| Crystal | Case | Functional | Remark | Result |
|---|---|---|---|---|
| (110)-oriented W with a (2×1) superstructure of O in threefold hollows (one O per two surface W atoms) | reaction RuCp2 → C10H9Ru* + H* (by C-H scission, with the H going to the surface's O; RuCp2 = bis(cyclopentadienyl)ruthenium), 10 Pa gas pressure, 1.13 nm² cell | transition-state theory on r2SCAN+rVV10 | this method missed its lab check on sticking probabilities; the product can fall back, so it assumes a further step that takes 1 s; with estimated vibrations | log10 of the net rate per site in s⁻¹, ignoring competing reactions (150 °C) -7.2; log10 of the net rate per site in s⁻¹, ignoring competing reactions (250 °C) -8.4; log10 of the net rate per site in s⁻¹, ignoring competing reactions (350 °C) -9.1; log10 of the net rate per site in s⁻¹, ignoring competing reactions (450 °C) -9.6 |
| bare copper(111) | reaction RuO4 → RuO3* + O* at a full inhibitor layer of butyl(dimethylamino)dimethylsilane (bound by SiMe2(nBu)(NMe2) → SiC8H20N* + ½ H2; 1.3 per nm²), less one molecule per cell,, 10 Pa gas pressure, 1.48 nm² cell | transition-state theory on rev-vdW-DF2//r2SCAN+rVV10 | not checked against measurements; the product can fall back, so it assumes a further step that takes 1 s; with estimated vibrations | log10 of the net rate per site in s⁻¹, ignoring competing reactions (150 °C) -4.5; log10 of the net rate per site in s⁻¹, ignoring competing reactions (250 °C) -3.5; log10 of the net rate per site in s⁻¹, ignoring competing reactions (350 °C) -2.8 |
| non-crystalline SiO2 with 4.1 surface OH groups per square nanometer | reaction O-H* + CoCp(CO)2 → O-Co(CO)2* + CpH (CoCp(CO)2 = dicarbonyl(cyclopentadienyl)cobalt) at a full inhibitor layer of bis(dimethylamino)dimethylsilane (bound by SiMe2(NMe2)2 + H* → SiC4H12N* + C2H7N; 2.1 per nm²), less one molecule per cell,, 10 Pa gas pressure, 1.45 nm² cell | transition-state theory on ωB97M-V//r2SCAN+rVV10 | not checked against measurements; one patch of a glass that a learned potential made; the reference layer relaxed to a lower form; the slab has a lower form; with estimated vibrations | log10 of the net rate per site in s⁻¹, ignoring competing reactions (150 °C) -19.8; log10 of the net rate per site in s⁻¹, ignoring competing reactions (250 °C) -16.1; log10 of the net rate per site in s⁻¹, ignoring competing reactions (350 °C) -13.5 |
| bare ruthenium(0001) | reaction Co(CO)3(NO) → Co(CO)2(NO)* + CO* at a full inhibitor layer of (dimethylamino)trimethylsilane (bound by SiMe3(NMe2) → SiC5H14N* + ½ H2; 1.9 per nm²), less one molecule per cell,, 10 Pa gas pressure, 1.57 nm² cell | transition-state theory on rev-vdW-DF2//r2SCAN+rVV10 | not checked against measurements; an unconfirmed saddle; with estimated vibrations | log10 of the net rate per site in s⁻¹, ignoring competing reactions (150 °C) 4.3; log10 of the net rate per site in s⁻¹, ignoring competing reactions (250 °C) 4.2; log10 of the net rate per site in s⁻¹, ignoring competing reactions (350 °C) 4.0 |
| non-crystalline HfO2 with 6.7 surface OH groups per square nanometer | reaction O-H* + Hf(NEtMe)4 → O-Hf(NEtMe)3* + HNEtMe (Hf(NEtMe)4 = tetrakis(ethylmethylamido)hafnium) at a full inhibitor layer of ethanol (bound by EtOH + OH* → C2H5O* + H2O; 5.9 per nm²), 10 Pa gas pressure, 1.19 nm² cell | transition-state theory on optB88-vdW//r2SCAN+rVV10 | not checked against measurements; a lower path may exist; crowded by its periodic images; from a constrained structure, not a true saddle; one patch of a glass that a learned potential made; the final products' energy is unknown; with estimated vibrations | log10 of the net rate per site in s⁻¹, ignoring competing reactions (150 °C) -58.0; log10 of the net rate per site in s⁻¹, ignoring competing reactions (250 °C) -48.3; log10 of the net rate per site in s⁻¹, ignoring competing reactions (350 °C) -41.7 |
| bare Rh(111) | reaction Hf(NMe2)4 → C8H23HfN4* + H* (by C-H scission; Hf(NMe2)4 = tetrakis(dimethylamido)hafnium) at a full inhibitor layer of aniline (bound by aniline → C6H6N* + ½ H2; 3.0 per nm²), 0.99 nm² cell, gas at 10 Pa | transition-state theory on rev-vdW-DF2//r2SCAN+rVV10 | not checked against measurements; a product has no bond to the surface, and might desorb; assumes that the H is carried off; its electronic state is in doubt; r2SCAN+rVV10's magnetism here may be an artefact; with estimated vibrations | log10 of the net rate per site in s⁻¹, ignoring competing reactions (150 °C) -7.9; log10 of the net rate per site in s⁻¹, ignoring competing reactions (250 °C) -7.7; log10 of the net rate per site in s⁻¹, ignoring competing reactions (350 °C) -7.5 |
| AlN(0001), with NH2 on three in four of the top Al atoms and NH3 on the rest, carrying the product of Ru(PhEt)(Et-chd) → Ru(PhEt)* + Et-chd | reaction Ru(PhEt)* + H2 → Ru(H2)* + PhEt (with the co-reactant's H-H bond parted), 10 Pa gas pressure, 1.00 nm² cell | transition-state theory on HSE06-D3(BJ)//r2SCAN+rVV10 | not checked against measurements; a higher saddle may lie on the way; a lower path may exist; includes a rearrangement of the surface; the polar slab has an unscreened field; the precursor's own reaction is doubtful | log10 of the net rate per site in s⁻¹, ignoring competing reactions (150 °C) -6.2; log10 of the net rate per site in s⁻¹, ignoring competing reactions (250 °C) -4.2; log10 of the net rate per site in s⁻¹, ignoring competing reactions (350 °C) -2.8; log10 of the net rate per site in s⁻¹, ignoring competing reactions (450 °C) -1.8 |
| pristine (100) surface of TiN | reaction Mo(MeCp)(CO)2(NO) → O* + C8H7MoNO2* (Mo(MeCp)(CO)2(NO) = dicarbonyl(methylcyclopentadienyl)(nitrosyl)molybdenum) at a full inhibitor layer of aniline (bound by aniline → C6H6N* + ½ H2; 4.5 per nm²), less one molecule per cell,, 10 Pa gas pressure, 1.78 nm² cell | transition-state theory on rev-vdW-DF2//r2SCAN+rVV10 | not checked against measurements; from a constrained structure, not a true saddle; its electronic state is in doubt; other bonds change too; the top may be a constrained point on the way into the layer; with estimated vibrations | log10 of the net rate per site in s⁻¹, ignoring competing reactions (150 °C) -3.6; log10 of the net rate per site in s⁻¹, ignoring competing reactions (250 °C) -3.3; log10 of the net rate per site in s⁻¹, ignoring competing reactions (350 °C) -3.1 |
| amorphous MoO3 with 4.1 OH per nm² (a model of molybdenum's native oxide) | reaction Ru(tmm)(CO)3 → Ru(tmm)(CO)2* + CO (Ru(tmm)(CO)3 = tricarbonyl(trimethylenemethane)ruthenium) at a full inhibitor layer of ethanol (bound by EtOH + OH* → C2H5O* + H2O; 3.4 per nm²), 1.46 nm² cell, gas at 10 Pa | transition-state theory on rev-vdW-DF2//r2SCAN+rVV10 | not checked against measurements; a structure isn't fully relaxed; from a constrained structure, not a true saddle; one patch of a glass that a learned potential made; with estimated vibrations | log10 of the net rate per site in s⁻¹, ignoring competing reactions (150 °C) -15.0; log10 of the net rate per site in s⁻¹, ignoring competing reactions (250 °C) -12.0; log10 of the net rate per site in s⁻¹, ignoring competing reactions (350 °C) -10.0 |
| amorphous WO3, OH coverage 4.1 nm⁻² (native WOx model) | reaction C2H5O* + H2 → EtOH + H* at a full inhibitor layer of ethanol (bound by EtOH + OH* → C2H5O* + H2O; 3.4 per nm²), 10 Pa gas pressure, 1.46 nm² cell | transition-state theory on HSE06-D3(BJ)//r2SCAN+rVV10 | r2SCAN+rVV10 missed its lab check on layers' densities and losses; one patch of a glass that a learned potential made; the loss may only thin the layer | log10 of the net rate per site in s⁻¹, ignoring competing reactions (150 °C) -20.6; log10 of the net rate per site in s⁻¹, ignoring competing reactions (250 °C) -16.2; log10 of the net rate per site in s⁻¹, ignoring competing reactions (350 °C) -13.2; log10 of the net rate per site in s⁻¹, ignoring competing reactions (450 °C) -11.0 |
| non-crystalline Al2O3 with 7.2 surface OH groups per square nanometer | reaction SiMe2Cl2 → SiMe2Cl* + Cl* (with one of the surface's OH pulled off it and onto the Si in the product's settled form, so that the unit has no bond to the surface; SiMe2Cl2 = dichlorodimethylsilane), 10 Pa gas pressure, 1.11 nm² cell | transition-state theory on r2SCAN+rVV10 | this method missed its lab check on sticking probabilities; a lower path may exist; a product has no bond to the surface, and might desorb; one patch of a glass that a learned potential made; the product can fall back, so it assumes a further step that takes 1 s; the slab has a lower form; with estimated vibrations | log10 of the net rate per site in s⁻¹, ignoring competing reactions (150 °C) -5.0; log10 of the net rate per site in s⁻¹, ignoring competing reactions (250 °C) -4.2; log10 of the net rate per site in s⁻¹, ignoring competing reactions (350 °C) -3.6; log10 of the net rate per site in s⁻¹, ignoring competing reactions (450 °C) -4.0 |
| amorphous Si2N2O surface terminated with 1.7 NH2, 3.4 OH and 3.4 NH groups per nm² | reaction O-H* + Ru(PhEt)(Et-chd) → O-Ru(PhEt)(Et-chd·H)* (Ru(PhEt)(Et-chd) = (1-ethyl-1,4-cyclohexadiene)(ethylbenzene)ruthenium), 10 Pa gas pressure, 1.18 nm² cell | transition-state theory on ωB97M-V//r2SCAN+rVV10 | r2SCAN+rVV10 missed its lab check on sticking probabilities; a lower path may exist; its edge-sharing tetrahedra may be unusually reactive; one patch of a glass that a learned potential made; the product can fall back, so it assumes a further step that takes 1 s; the slab has a lower form | log10 of the net rate per site in s⁻¹, ignoring competing reactions (150 °C) -11.9; log10 of the net rate per site in s⁻¹, ignoring competing reactions (250 °C) -12.7; log10 of the net rate per site in s⁻¹, ignoring competing reactions (350 °C) -13.3; log10 of the net rate per site in s⁻¹, ignoring competing reactions (450 °C) -13.7 |
| bare molybdenum(110) | reaction C9H13O3Si* + H2 → SiPh(OMe)3 + H* at a full inhibitor layer of trimethoxy(phenyl)silane (bound by SiPh(OMe)3 → SiC9H13O3* + ½ H2; 1.3 per nm²), 10 Pa gas pressure, 1.54 nm² cell | transition-state theory on rev-vdW-DF2//r2SCAN+rVV10 | r2SCAN+rVV10 missed its lab check on layers' densities and losses; a barrierless path may exist; the loss may only thin the layer | log10 of the net rate per site in s⁻¹, ignoring competing reactions (150 °C) -30.0; log10 of the net rate per site in s⁻¹, ignoring competing reactions (250 °C) -19.8; log10 of the net rate per site in s⁻¹, ignoring competing reactions (350 °C) -13.1; log10 of the net rate per site in s⁻¹, ignoring competing reactions (450 °C) -9.3 |
| monoclinic ZrO2(-111), hydroxylated (4.5 bridging OH per nm²) | reaction O-H* + Ru(C6H6)(chd) → O-Ru(C6H6)(chd·H)* (Ru(C6H6)(chd) = (benzene)(1,3-cyclohexadiene)ruthenium), 10 Pa gas pressure, 1.33 nm² cell | transition-state theory on HSE06-D3(BJ)//r2SCAN+rVV10 | r2SCAN+rVV10 missed its lab check on sticking probabilities; a lower path may exist; the product can fall back, so it assumes a further step that takes 1 s; the saddle may be that of another motion; with estimated vibrations | log10 of the net rate per site in s⁻¹, ignoring competing reactions (150 °C) -14.4; log10 of the net rate per site in s⁻¹, ignoring competing reactions (250 °C) -14.5; log10 of the net rate per site in s⁻¹, ignoring competing reactions (350 °C) -14.6; log10 of the net rate per site in s⁻¹, ignoring competing reactions (450 °C) -14.7 |
| β-Si3N4(0001) with 6.0 OH and 6.0 NH per nm², carrying the product of O-H* + Ru(cymene)(chd) → O-Ru(cymene)(chd·H)* | reaction Ru(cymene)(chd·H)* + H2 → RuH(cymene)* + chd·H2, 1.50 nm² cell, gas at 10 Pa | transition-state theory on HSE06-D3(BJ)//r2SCAN+rVV10 | not checked against measurements; a lower path may exist; the saddle may be that of another motion; the slab has a lower form | log10 of the net rate per site in s⁻¹, ignoring competing reactions (150 °C) -1.0; log10 of the net rate per site in s⁻¹, ignoring competing reactions (250 °C) 0.2; log10 of the net rate per site in s⁻¹, ignoring competing reactions (350 °C) 1.0; log10 of the net rate per site in s⁻¹, ignoring competing reactions (450 °C) 1.5 |
| bare cobalt(0001) | reaction [C5H7O2]* + CoCp(CO)2 → [C5H7O2]Co(C5H5)(CO)* + CO (CoCp(CO)2 = dicarbonyl(cyclopentadienyl)cobalt) at a full inhibitor layer of acetylacetone (enol) (bound by Hacac → C5H7O2* + ½ H2; 2.7 per nm²), less one molecule per cell,, 10 Pa gas pressure, 1.47 nm² cell | transition-state theory on rev-vdW-DF2//r2SCAN+rVV10 | not checked against measurements; from a constrained structure, not a true saddle; the product can fall back, so it assumes a further step that takes 1 s; with estimated vibrations | log10 of the net rate per site in s⁻¹, ignoring competing reactions (150 °C) -11.1; log10 of the net rate per site in s⁻¹, ignoring competing reactions (250 °C) -5.9; log10 of the net rate per site in s⁻¹, ignoring competing reactions (350 °C) -2.3 |